Simulation summary

We ran r2SCAN+rVV10 on tetragonal (P42/nmc) Hf0.5Zr0.5O2 (clamped to the polar phase's (011) plane at 0% biaxial strain, in its own lowest orientation, one quasi-random Hf16Zr16O64 cell) and found that its average dynamical charge of Hf, Born (transverse) is 5.30 e, its average dynamical charge of Zr, Born (transverse) is 5.38 e and its average dynamical charge of O, Born (transverse) is -2.67 e.
We ran r2SCAN+rVV10 on tetragonal HfO₂ (P42/nmc) whose O sites are 3.12% vacant, uncompensated (epitaxially matched to polar-phase (111) at 0% in-plane biaxial strain, oriented to minimize its own energy, Hf₃₂O₆₂ cell) and found that its average dynamical charge of Hf, Born (transverse) is 5.17 e and its average dynamical charge of O, Born (transverse) is -2.67 e.